DFT results

| Compound | Symmetry | Method | Remark | Result | lab value |
|---|---|---|---|---|---|
| InZrS₃Cl | P2₁/m | r2SCAN+rVV10 | - | mean electron effective mass 0.61 electron masses | - |
| MgGa2Te2 | R-3m | rev-vdW-DF2 | - | net magnetic moment 0.0 μB per atom | - |
| C2HN3 | Cc | r2SCAN | - | static dielectric constant 7 | - |
| PdTe | Fm-3m | r2SCAN | - | formation energy -0.3 eV per atom | PdTe (P63/mmc): formation enthalpy -9 kcal/mol (298 K) |
| ThPt | Pm3̄m | r2SCAN | - | density 14.90 g/cm³; cohesive energy 6.83 eV/atom; states at Fermi level 1.038 per eV per atom | - |
| Li₄Ba | I4/mmm | r2SCAN | - | net magnetic moment 0.0 μB per atom | - |
| AlAsF6 | R-3 | r2SCAN | - | net magnetic moment 0.0 μB per atom | - |
| ThSe | Pm-3m | r2SCAN | - | resistivity at 300 K of a square wire 8 nm wide in r2SCAN 11.2 μΩ cm | - |
| sodium trifluoroberyllate (NaBeF₃) | C2/c | HSE06 | - | theoretical band gap 9.6 eV | - |
| proustite (silver orthothioarsenite) | - | r2SCAN | - | density 5.41 g/cm³; energy above competing phases -6 meV/atom; cohesive energy 3.07 eV/atom | density 5.57 g/cm³ (proustite, 298 K) |
| TlSbF₄ | P2₁/m | HSE06 | without LO-TO splitting | highest zone-center phonon frequency 536 cm⁻¹ | - |
| Mg₂MnGa₃ | Cmcm | r2SCAN | - | formation energy -0.2 eV per atom | - |